First-principles data

r2SCAN meta-GGA run on monoclinic CuMg2V2O8 (P2_1/c) finished: spontaneous magnetization = 0.081 T
r²SCAN+U run on Cr3TeO8 (P63mc) finished: spontaneous magnetization = 0.69 T
r²SCAN+rVV10 run on C14H14N8NiO2 (P21/c) finished: spontaneous magnetization = 0.063 T
r2SCAN meta-GGA run on monoclinic AcPaMoO6 (Pc) finished: spontaneous magnetization = 0.20 T
r2SCAN meta-GGA run on hexagonal Y4ZnN3 (P6_3/mmc) finished: spontaneous magnetization = 0.056 T, Fermi-level spin polarization = -28 %
r2SCAN meta-GGA run on monoclinic Sc2CuGe2 (C2/m) finished: spontaneous magnetization = 0.052 T, Fermi-level spin polarization = -22 %
r2SCAN meta-GGA run on monoclinic Cs2ThPu3O12 (C2/m) finished: spontaneous magnetization = 0.21 T
r²SCAN+rVV10 run on orthorhombic RaNpS3 (Pnma) finished: spontaneous magnetization = 0.25 T
r²SCAN+rVV10 run on monoclinic Tl2U2HfSe6 (C2/m) finished: spontaneous magnetization = 0.21 T
r²SCAN+U run on triclinic Sr18Ni13O42 (P1) finished: spontaneous magnetization = 0.050 T
r2SCAN meta-GGA run on triclinic CePuVN4 (P-1) finished: spontaneous magnetization = 0.64 T, Fermi-level spin polarization = 84 %
r2SCAN meta-GGA run on tetragonal MgMnNi2 (P4/mmm) finished: spontaneous magnetization = 1.12 T, Fermi-level spin polarization = 38 %
r2SCAN meta-GGA run on Eu2Au6Al3 (R-3c) finished: spontaneous magnetization = 0.74 T, Fermi-level spin polarization = 37 %
r2SCAN meta-GGA run on monoclinic Cu3Nb(PO4)4 (Pm) finished: spontaneous magnetization = 0.083 T, Fermi-level spin polarization = -100 %
r2SCAN meta-GGA run on tetragonal TaFe2Pd (P4/mmm) finished: spontaneous magnetization = 0.62 T, Fermi-level spin polarization = -93 %
r2SCAN meta-GGA run on tetragonal V2Mn2Ga (I4mm) finished: spontaneous magnetization = 0.18 T, Fermi-level spin polarization = 24 %